Task: estimate the DFT-HSE06 result for AlCu3 (R-3m, rhombohedral).
Answer: volume 12 Å³ per atom

Q: What does SCAN+rVV10 give for Ti3TeO5 (P31m, trigonal)?
A: The calculated band gap is 1.7 eV.

Q: What does PET-MAD-S 1.6 (machine-learned potential) give for La2Sc2Ge2N (I4/mmm) (remark: without LO-TO splitting)?
A: The highest zone-center phonon is 413 cm⁻¹.

Q: What does PET-OMat-S+D3(BJ) (machine-learned potential) give for ordered Mg0.5Cd0.5S0.5Te0.5 (P3m1, trigonal)?
A: The volume is 29 Å³ per atom.

Task: estimate the PET-OMAD-S (machine-learned potential) result for CaCu2Ga3 (P6/mmm, hexagonal) (remark: without LO-TO splitting).
Answer: highest zone-center phonon 247 cm⁻¹

Q: What does TM give for Zr2VAl3 (R-3m, rhombohedral) (remark: doubtful: it includes the strain energy of another functional's geometry)?
A: The formation energy is -0.4 eV per atom.

Task: estimate the DFT (LDA) result for TlInF2 (Imma, orthorhombic) (remark: doubtful: the cell and its end members may not have kept one structure).
Answer: energy of mixing from TlF and InF in the P4/nmm structure -3.715 meV/atom

Task: estimate the BEEF-vdW result for AuS2I (C2221).
Answer: volume 33 Å³ per atom